First-principles data

According to PBEsol on rescaled r2SCAN geometries, a free-standing (001) slab, 1.17 nm thick, of moly disilicide (No. 139) (9 atomic layers, both faces Si-terminated and cut 1.29 Å above the next Mo layer) (remark: this method missed its lab check on elements' work functions) has a work function Φ of 4.46 eV.